Within AM05, rhombohedral ScGaB₂O₆ (R3̄) is found to have a hole effective mass m_h* harmonically averaged over directions of 2.019 m_0.
monoclinic CaMg₅Se₆ (C2/m) (-0.8% isotropic strain within the (100) plane) was studied in r²SCAN-L, where its hole effective mass m_h* harmonically averaged over directions equals 0.448 m_0, its ΔE vs. the undeformed cell equals 1.213 meV atom⁻¹ and its average in-plane normal stress (+ tensile, − compressive) equals -1.089 GPa.
rhombohedral Lu6MoO12 (R-3) (-1% uniaxial strain along [0001]) was studied in r²SCAN (remark: doubtful), where its hole effective mass m_h* harmonically averaged over directions equals 2.121 m_0.
monoclinic Cs₂CoSeSF (Cm) was studied in r²SCAN+rVV10 (remark: doubtful), where its hole effective mass m_h* harmonically averaged over directions equals 4.072 m_0.
Within HSE06+D3, triclinic SeS (P1) (P = 3 GPa) (remark: doubtful) is found to have a hole effective mass m_h* harmonically averaged over directions of 0.433 m_0.
Within BLYP, tetragonal Tl₂VSCl₅ (I4mm) (constrained to the Tl₂TaSCl₅ lattice) is found to have a hole effective mass m_h* harmonically averaged over directions of 2.932 m_0.
Within LDA, davemaoite (CaSiO₃) (Pm3̄m) (-1.5% isotropic strain within the (001) plane) is found to have a hole effective mass m_h* harmonically averaged over directions of 0.874 m_0.
Within PBEsol, TlNO2 (P3121) (+1.2% biaxial strain in the (0001) plane) is found to have a hole effective mass m_h* harmonically averaged over directions of 1.373 m_0, a ΔE vs. the undeformed cell of 0.317 meV atom⁻¹ and an average in-plane normal stress (+ tensile, − compressive) of 0.511 GPa.
Within r²SCAN, Bi2TaAsO8 (P2/c) is found to have a hole effective mass m_h* harmonically averaged over directions of 0.958 m_0.
InAl3P2SbAs (Cm) (+1% biaxial strain in the (100) plane) was studied in optPBE-vdW, where its hole effective mass m_h* harmonically averaged over directions equals 0.228 m_0.
Within PBEsol, orthorhombic Sc₂TaNbO₈ (Pnc2) (P = 8 GPa) (remark: doubtful) is found to have a hole effective mass m_h* harmonically averaged over directions of 0.871 m_0.
Within vdW-DF-cx, pyrite PtN₂ (+1.5% [001] uniaxial strain) (remark: doubtful) is found to have a hole effective mass m_h* harmonically averaged over directions of 0.261 m_0.
Within r²SCAN+rVV10, triclinic C₁₀H₁₄O₄Pt (P1̄) (P = 6 GPa) (remark: doubtful) is found to have a hole effective mass m_h* harmonically averaged over directions of 1.383 m_0.
Within PBEsol, trigonal SrTa₂O₆ (P3̄1m) (+1.2% isotropic strain within the (101̄0) plane) (remark: doubtful) is found to have a hole effective mass m_h* harmonically averaged over directions of 4.299 m_0.
monoclinic In₄SiO₈ (C2/m) (P = 4 GPa) was studied in r²SCAN (remark: doubtful), where its hole effective mass m_h* harmonically averaged over directions equals 3.792 m_0.
orthorhombic BaSrPb₄O₆ (Amm2) was studied in rSCAN, where its hole effective mass m_h* harmonically averaged over directions equals 0.512 m_0.
PbTiP2O8 (C2/m) was studied in PBEsol+U (remark: doubtful), where its hole effective mass m_h* harmonically averaged over directions equals 2.447 m_0.
RbPb2F5 (I4/mmm) was studied in r²SCAN+rVV10, where its hole effective mass m_h* harmonically averaged over directions equals 1.172 m_0, its shear modulus (VRH average) equals 20.81 GPa, its VRH-averaged elastic modulus E equals 52.81 GPa, its single-crystal elastic constant C11 equals 108.4 GPa and its single-crystal elastic constant C12 equals 38.76 GPa.
SrAl2P2 (P63/mmc) was studied in LAK, where its hole effective mass m_h* harmonically averaged over directions equals 0.245 m_0 and its median optical excitation energy equals 4.657 eV.
Within r²SCAN+rVV10, monoclinic CuP₂MoSe₆ (C2/c) is found to have a hole effective mass m_h* harmonically averaged over directions of 0.756 m_0, a max. atomic spin moment m_s of 2.327 μ_B and an E − E(C2 ordering) of 0.188 meV atom⁻¹.
Within MVS, monoclinic Cu₂CdSiS₃Te (Cm) is found to have a hole effective mass m_h* harmonically averaged over directions of 0.912 m_0.
4H-SiC (P6₃mc) (shear strain of +1.2% between the [11̄00] and [0001] directions) was studied in r²SCAN, where its hole effective mass m_h* harmonically averaged over directions equals 0.684 m_0, its ΔE vs. the undeformed cell equals 0.803 meV atom⁻¹ and its shear stress τ equals 2.076 GPa. In the lab, unstrained SiC (4H, P63mc) shows a hole mass of 1 m_e (300 K).
Within PBEsol, orthorhombic Cd₄OS₃ (Pmn2₁) ([100] axis strained by +3%, remaining dimensions unchanged) is found to have a hole effective mass m_h* harmonically averaged over directions of 0.289 m_0 and a σ_uniaxial (tensile > 0) of 2.694 GPa.
Within r²SCAN, orthorhombic MgHg₃Se₂Te₂ (Cmm2) (remark: doubtful: the gap is so narrow that the bands may be inverted) is found to have a hole effective mass m_h* harmonically averaged over directions of 0.109 m_0.
orthorhombic NaHCl₂ (Pnnm) (+3% [010] uniaxial strain) was studied in vdW-DF-cx (remark: doubtful), where its hole effective mass m_h* harmonically averaged over directions equals 1.924 m_0.
trigonal Sc₂SnGeO₅ (P3m1) was studied in rev-vdW-DF2 (remark: doubtful: the gap is so narrow that the bands may be inverted), where its hole effective mass m_h* harmonically averaged over directions equals 0.274 m_0.
orthorhombic Nb₃VO₈F₄ (Pmm2) was studied in r²SCAN, where its hole effective mass m_h* harmonically averaged over directions equals 1.609 m_0.
Within PBEsol, BaHSeI (P63mc) (on the lattice of BaHSI) (remark: doubtful) is found to have a hole effective mass m_h* harmonically averaged over directions of 1.886 m_0.
orthorhombic CTe₂ (Pnma) was studied in rVV10, where its hole effective mass m_h* harmonically averaged over directions equals 0.545 m_0.
Within PBEsol, HfO2 (Pbcn) (remark: doubtful) is found to have a hole effective mass m_h* harmonically averaged over directions of 2.910 m_0.
LuGaCl6 (C2) was studied in PBEsol, where its hole effective mass m_h* harmonically averaged over directions equals 1.862 m_0.
trigonal ZnMg₅Se₄Te₂ (P3m1) was studied in PBEsol+D3, where its hole effective mass m_h* harmonically averaged over directions equals 0.498 m_0.